DFT results

1. BN (F-43m), C on N's site next to a vacancy of N, charge +1, spin 1/2, about Cs symmetry, nucleus: B with 3 N at 1.50 Å, with the most spin: PBEsol on HSE06 geometries isotropic ¹¹B hyperfine coupling constant 22.4 MHz, A_dip(¹¹B) (A∥ = A_iso + 2A_dip) 12.8 MHz, nuclear quadrupole coupling constant of ¹¹B 2.99 MHz, N↑ − N↓ in the atom's Voronoi cell 0.215 electrons